CaCrIn₅ in P4/mmm | DFT-r2SCAN | ΔE_hull: 40 meV per atom